DFT-LDA run on ordered Sn0.125Si0.875 in Pm, no. 6 (remark: without LO-TO splitting) finished: top zone-centre optical mode = 505 cm^-1
PET-OMAD-S (machine-learned potential) run on ordered Si0.5Ge0.3Sn0.2 in R3m, no. 160 (remark: without LO-TO splitting) finished: top zone-centre optical mode = 461 cm^-1